DFT results

tetragonal CoScSi (P4/nmm, #129) (in the unit cell of LuCoSi) was studied in DFT (PBEsol), where its DOS within ~0.2 eV of EF equals 0.712 states/eV per atom.